DFT-r2SCAN gives Zn2Sm (Imma, #74) an E_f of -0.42 eV atom⁻¹.
r²SCAN + spin-orbit coupling gives positive charge carriers (holes) in Ge4SeS3 (P-1, #2) (remark: The undoped crystal's own electrons and holes change the coefficient by 10 μV/K or more up to 10¹⁸ per cm³ at 900 K, and the second set's often at heavier doping and lower temperature too. Those values hang on the gap, and on giving electrons and holes the same relaxation time. r2SCAN usually makes a gap too narrow. HSE06 gives these bands a gap of 1.60 eV) a maximum PF/τ at 900 K of 52 ×10¹⁰ W/(m K² s).
DFT-HSE06 predicts that Pu2UCa3N6 (C2/m, #12) has a calculated band gap E_g of 0.83 eV.
r²SCAN + spin-orbit coupling gives NiCo3La2 (R-3m, #166) a magnetocrystalline anisotropy coefficient of 0.73 MJ/m³ and a magnetic anisotropy energy (MAE) of 0.15 meV per magnetic atom.
DFT-r2SCAN gives AlLiSi2O6 (C2/c, #15) (300 K) a heat-capacity-weighted anharmonic phonon linewidth as a percentage of frequency of 3.8.
DFT-r2SCAN predicts that VHf4N4 (I4/m, #87) has a bulk modulus K of 209 GPa.
DFT-r2SCAN gives TlVO2(SO4)·3H2O (P21, #4) a one-dimensional r.m.s. amplitude of vibration of thallium atoms at 0 K of 0.046 Å, a one-dimensional r.m.s. amplitude of vibration of vanadium atoms at 0 K of 0.044 Å, a one-dimensional r.m.s. amplitude of vibration of hydrogen atoms at 0 K of 0.142 Å, a one-dimensional r.m.s. amplitude of vibration of sulfur atoms at 0 K of 0.045 Å and a one-dimensional r.m.s. amplitude of vibration of oxygen atoms at 0 K of 0.069 Å.
DFT-r2SCAN gives the 197Au Mössbauer spectrum of Sr2CuAu6Si (R-3m) a nuclear quadrupole splitting of Au of -2.84 mm/s, an Au-site V_zz of -26.6 ×10²¹ V/m² and a quadrupole asymmetry parameter for gold of 0.17.
r²SCAN+rVV10 predicts that Au-197 Mossbauer data on AuAgBr4 (C2/c, #15) has a nuclear quadrupole splitting of Au of -0.07 mm/s, an Au-site V_zz of -0.59 ×10²¹ V/m² and a quadrupole asymmetry parameter for gold of 0.84.
DFT-r2SCAN gives Ag2CoF6 (P42/mnm) a paramagnetic Curie temperature θ_p of 141 K.
r²SCAN+rVV10 predicts that the 197Au Mössbauer spectrum of Y3AuTe2 (Fddd) has a nuclear quadrupole splitting of Au of -0.63 mm/s, an Au-site V_zz of -5.71 ×10²¹ V/m² and a quadrupole asymmetry parameter for gold of 0.46.
revTPSS gives zinc-blende GaSb (F-43m, #216) a unit-cell parameter a of 6.129 Å. Experimentally, it has a = 6.095 Å (zincblende, 77 K).